Compound & System & Functional & QTAIM charge of the S atom with the defect in the +4 charge state [e] & QTAIM charge of the S atom with the defect in the +2 charge state [e] & QTAIM charge of the S atom with the defect in the 0 charge state [e] \\
\hline
rhombohedral barium metatitanate & sulfur on the oxygen site & r²SCAN & 1.18 & -0.16 & -1.13 \\